An O atom (bonded to 1 In, 1 Ga and 1 Zn; 2.44 Å from the defect) at interstitial H (charge -1; as a hydroxyl; nearest metals Zn at 2.4 Å, Zn at 2.4 Å, Ga at 3.1 Å, In at 3.4 Å and Ga at 3.4 Å) in amorphous mixed oxide of indium, gallium and zinc in the atomic proportions 1:1:4 was studied in HSE06 on r2SCAN geometries (remark: such values missed their lab check; a learned potential made the glass; metals trap two of the electrons, and in HSE06 such forms are almost never as stable as charge +1), where its ¹⁷O quadrupolar coupling constant C_Q equals 4.81 MHz.

An O atom (bonded to 4 Zn; 2.68 Å from the defect) at an O vacancy (charge 0; the missing O was bonded to 2 In and 1 Zn; nearest metals In at 2.1 Å, In at 2.2 Å, Zn at 2.5 Å, Zn at 2.8 Å and Zn at 3.6 Å) in low-density non-crystalline InGaZnO4 (mass density 4.75 g/cm³) was studied in LAK on r2SCAN geometries (remark: such values missed their lab check; a learned potential made the glass; the sign means little, as η is near 1), where its ¹⁷O quadrupolar coupling constant C_Q equals 2.20 MHz.

Within DFT-r2SCAN, an O atom (bonded to 4 Ga; to 3 Ga without the defect; 3.63 Å from the defect) at interstitial H (charge -1; as H on metal; nearest metals Ga at 1.7 Å, Ga at 1.8 Å, Ga at 2.3 Å, Ga at 2.8 Å and In at 3.3 Å) in amorphous indium gallium oxide with an atomic In:Ga ratio of 1:5 (remark: such values missed their lab check; a learned potential made the glass; usually not the lowest form at this charge) is found to have a ¹⁷O quadrupolar coupling constant C_Q of 2.10 MHz and a quadrupolar asymmetry of 0.73.

An O atom (bonded to 1 In, 1 Ga and 1 Zn; 3.36 Å from the defect) at an O vacancy (charge +2; the missing O was bonded to 3 In; nearest metals In at 2.2 Å, In at 2.5 Å, Ga at 2.7 Å, Zn at 2.7 Å and Zn at 2.8 Å) in amorphous mixed oxide of indium, gallium and zinc in the atomic proportions 2:1:1 was studied in HSE06 on r2SCAN geometries (remark: such values missed their lab check; a learned potential made the glass; includes a lasting rearrangement of the glass), where its ¹⁷O quadrupolar coupling constant C_Q equals 6.13 MHz.

An O atom (bonded to 4 In at 2.15 to 2.20 Å) in amorphous mixed oxide of indium, gallium and zinc in the atomic proportions 10:1:1 (quenched sample no. 4, free of defects) was studied in LAK on r2SCAN geometries (remark: such values missed their lab check; a learned potential made the glass), where its ¹⁷O quadrupolar coupling constant C_Q equals 1.41 MHz.

Within HSE06 on r2SCAN geometries, an O atom (bonded to 1 In and 2 Ga; 2.64 Å from the defect) at an O vacancy holding one H (charge -1; as H on metal; the missing O was bonded to 3 In and 1 Ga; nearest metals In at 2.0 Å, Ga at 2.1 Å, In at 2.2 Å, In at 2.4 Å and Ga at 3.2 Å) in amorphous indium gallium oxide with an atomic In:Ga ratio of 1:1 (remark: such values missed their lab check; a learned potential made the glass; it may ionize in a larger cell; metals trap two of the electrons, and in HSE06 such forms are almost never as stable as charge +1) is found to have a ¹⁷O quadrupolar coupling constant C_Q of 5.57 MHz.

An O atom (bonded to 4 In; 3.31 Å from the defect) at interstitial H (charge +1; as a hydroxyl; nearest metals In at 2.5 Å, In at 2.5 Å, In at 2.6 Å, In at 2.7 Å and In at 2.8 Å) in non-crystalline In2O3 was studied in LAK on r2SCAN geometries (remark: such values missed their lab check; a learned potential made the glass), where its ¹⁷O quadrupolar coupling constant C_Q equals -1.59 MHz.

Within LAK on r2SCAN geometries, an O atom (bonded to 4 In; 3.76 Å from the defect) at an O vacancy holding two H (charge 0; as two H on metals; the missing O was bonded to 1 In and 2 Zn; nearest metals Zn at 2.2 Å, In at 2.2 Å, Zn at 2.4 Å, In at 2.9 Å and Zn at 3.2 Å) in amorphous mixed oxide of indium, gallium and zinc in the atomic proportions 2:1:3 (remark: such values missed their lab check; a learned potential made the glass) is found to have a ¹⁷O quadrupolar coupling constant C_Q of -1.74 MHz.

An O atom (bonded to 2 In and 2 Zn at 2.02 to 2.24 Å) in amorphous mixed oxide of indium, gallium and zinc in the atomic proportions 4:2:3 (quenched sample no. 4, free of defects) was studied in HSE06 on r2SCAN geometries (remark: such values missed their lab check; a learned potential made the glass; the sign means little, as η is near 1), where its ¹⁷O quadrupolar coupling constant C_Q equals -2.81 MHz.

Within HSE06 on r2SCAN geometries, an O atom (bonded to 3 In and 1 Ga at 1.93 to 2.53 Å) in amorphous mixed oxide of indium, gallium and zinc in the atomic proportions 2:2:1 (quenched sample no. 6, free of defects) (remark: such values missed their lab check; a learned potential made the glass) is found to have a ¹⁷O quadrupolar coupling constant C_Q of 3.64 MHz.

Within HSE06 on r2SCAN geometries, an O atom (bonded to 3 In and 1 Zn; 3.80 Å from the defect) at an O vacancy holding one H (charge +1; as H on metal; the missing O was bonded to 3 In and 1 Zn; nearest metals Zn at 1.9 Å, In at 2.1 Å, In at 2.2 Å, In at 2.4 Å and In at 3.6 Å) in amorphous mixed oxide of indium, gallium and zinc in the atomic proportions 4:1:1 (remark: such values missed their lab check; a learned potential made the glass) is found to have a ¹⁷O quadrupolar coupling constant C_Q of -2.83 MHz.

An O atom (bonded to 4 In; 3.52 Å from the defect) at an O vacancy holding two H (charge +2; as one H on metal and a hydroxyl; the missing O was bonded to 2 In and 2 Zn; nearest metals Zn at 1.8 Å, In at 2.1 Å, In at 2.4 Å, Zn at 3.0 Å and Ga at 3.4 Å) in amorphous mixed oxide of indium, gallium and zinc in the atomic proportions 1:1:2 was studied in LAK on r2SCAN geometries (remark: such values missed their lab check; a learned potential made the glass), where its ¹⁷O quadrupolar coupling constant C_Q equals -1.78 MHz.